{"formula": "TaN (tantalum nitride)", "sg": "P6̄m2", "case": "iodine in an interstitial position (Iᵢ), I on the N site with the host atom pushed off it, p(HI) = p(H₂) = 1 bar, assuming no compound formation", "xc": "r²SCAN+rVV10 on rescaled r²SCAN geometries", "remark": "not checked against measurements; the small cell strains the interstitial, raising its energy", "log10 of the solubility in I atoms per host atom (100 °C)": -223.0, "log10 of the solubility in I atoms per host atom (400 °C)": -126.2, "log10 of the solubility in I atoms per host atom (800 °C)": -81.2}
{"formula": "RhSi (rhodium silicide)", "sg": "Pnma", "case": "iodine in an interstitial position (Iᵢ), I pushes one Si aside and takes its lattice position, I2 atmosphere at 1 bar, barring compound formation", "xc": "RPBE on rescaled r²SCAN geometries", "remark": "not checked against measurements; the lowest interstitial has a host atom off its site, which may take a high barrier to reach; the small cell strains the interstitial, raising its energy", "log10 of the solubility in I atoms per host atom (100 °C)": -86.9, "log10 of the solubility in I atoms per host atom (400 °C)": -50.3, "log10 of the solubility in I atoms per host atom (800 °C)": -33.3}